Computed values

formula  case  theory  remark  log10(k/s⁻¹) from the adsorbed state at 300 °C  log10(k/s⁻¹) from the adsorbed state at 400 °C
low-cristobalite SiO2(101) with 4.9 single silanol groups per square nanometre  reaction O-SbI2* + H2O → O-SbI(OH)* + HI (co-reactant's ligand exchange; following O-H* + SbI3 → O-SbI2* + HI; the grafted Sb is bonded to one O of the surface), lateral cell area of 1.63 nm²  transition-state theory on rev-vdW-DF2//r2SCAN+rVV10  r2SCAN+rVV10 missed its lab check on barriers; a lower path may exist; the products lie above the transition state  3.8  5.0